Computed values

amorphous SiO2 containing one OH for every six silicon atoms (simulated as Si36O75H6), one H2O molecule, lowest-energy interstitial site of one cell, centre 2.41 Å from the nearest pristine host atom, shortest contact with the host O···H 1.65 Å, static configuration by r2SCAN+rVV10 (remark: the glass is a bond-switching model) => overall charge on the molecule by Bader partitioning 0.02 e, maximum intramolecular bond length d_max 0.979 angstrom, maximum atomic displacement of the glass 1.03 angstrom, strain energy of the glass network 0.13 eV
amorphous hydrogenated silicon with 10 at.% hydrogen content (simulated as H12Si108), one NO molecule, lowest-energy interstitial site of one cell, centre 2.74 Å from the nearest pristine host atom, shortest contact with the host O···H 2.59 Å, static configuration by r2SCAN+rVV10 (remark: a learned potential made the glass; the search can miss sites where the gas takes an electron or reacts; for the intact gas, which may also react with the glass) => overall charge on the molecule by Bader partitioning -0.14 e, fraction of the free-molecule spin retained on the molecule 0.96, intramolecular bond distance 1.174 angstrom, maximum atomic displacement of the glass 0.04 angstrom, strain energy of the glass network 0.01 eV
amorphous Si36N22C28H54 (SiCN:H, [H] = 39 at.%), one HF molecule, lowest-energy interstitial site of one cell, centre 1.89 Å from the nearest pristine host atom, shortest contact with the host H···N 1.34 Å, static configuration by r2SCAN+rVV10 (remark: the glass is a bond-switching model; for the intact gas, which may also react with the glass) => overall charge on the molecule by Bader partitioning -0.17 e, intramolecular bond distance 1.098 angstrom, maximum atomic displacement of the glass 0.32 angstrom, strain energy of the glass network 0.19 eV
BPSG with an atomic ratio B:P:Si = 3:2:14 (modeled as Si28B6P4O75), one NO molecule, lowest-energy interstitial site of one cell, centre 3.02 Å from the nearest pristine host atom, shortest contact with the host N···O 2.90 Å, static configuration by r2SCAN+rVV10 (remark: the glass is a bond-switching model; the search can miss sites where the gas takes an electron or reacts) => overall charge on the molecule by Bader partitioning -0.01 e, fraction of the free-molecule spin retained on the molecule 0.97, intramolecular bond distance 1.166 angstrom, maximum atomic displacement of the glass 0.05 angstrom, strain energy of the glass network 0.00 eV
amorphous C96H54 (a-C:H, [H] = 36 at.%), one CO molecule, lowest-energy interstitial site of one cell, centre 2.9 Å from the nearest pristine host atom, shortest contact with the host C···H 2.68 Å, static configuration by r2SCAN+rVV10 (remark: the glass is a bond-switching model; for the intact gas, which may also react with the glass) => overall charge on the molecule by Bader partitioning -0.02 e, intramolecular bond distance 1.138 angstrom, maximum atomic displacement of the glass 0.02 angstrom, strain energy of the glass network 0.00 eV
low-density amorphous SiO2, one HCl molecule, lowest-energy interstitial site of one cell, centre 3.21 Å from the nearest pristine host atom, shortest contact with the host H···O 1.95 Å, static configuration by r2SCAN+rVV10 (remark: the glass is a bond-switching model) => overall charge on the molecule by Bader partitioning -0.01 e, intramolecular bond distance 1.292 angstrom, maximum atomic displacement of the glass 0.04 angstrom, strain energy of the glass network 0.02 eV
amorphous Si4O5N2, one NO molecule, at one cell's bottleneck, in a ring of 8 Si, 3 N and 5 O atoms, centred 1.97 Å from the nearest atom of the undisturbed glass, closest contact O to O 2.41 Å, at the transition state by r2SCAN+rVV10 (remark: a learned potential made the glass; the search can miss sites where the gas takes an electron or reacts) => overall charge on the molecule by Bader partitioning -0.04 e, fraction of the free-molecule spin retained on the molecule 0.95, intramolecular bond distance 1.162 angstrom, maximum atomic displacement of the glass 0.54 angstrom, strain energy of the glass network 0.41 eV
hydrogen-free a-SiOC containing 9 at.% carbon (Si42C10O64 cell), one H2O molecule, single-cell bottleneck in a ring containing 7 silicon and 7 oxygen atoms, center-to-nearest-atom distance 2.28 Å in the pristine glass, closest approach 1.88 Å between H and O, evaluated at the transition state by r2SCAN+rVV10 (remark: the glass is a bond-switching model; for the intact gas, which may also react with the glass) => overall charge on the molecule by Bader partitioning -0.01 e, maximum intramolecular bond length d_max 0.966 angstrom, maximum atomic displacement of the glass 0.25 angstrom, strain energy of the glass network 0.28 eV